Simulation summary

## Pb4HfTiO8 (#117)
r2SCAN with independent particles and HSE06's gap, where absorption reaches 1 per μm results
remark: by direct transitions alone, 0.35 eV above the indirect gap
absorption onset (α = 1 μm⁻¹): 3.31 eV

## MgNi2Cd (Fm-3m)
a learned potential, Reuss's bound at 300 K, on a structure that the potential relaxed and DFT didn't results
MLFF Reuss bound on the bulk modulus at T = 300 K: 101.7 GPa

## rock-salt CaSe
r2SCAN meta-GGA results
V/N: 26.1 Å³/atom

## HfSi2O3N2 (#8)
r2SCAN meta-GGA results
shear elastic modulus: 65 GPa
Young's modulus: 167 GPa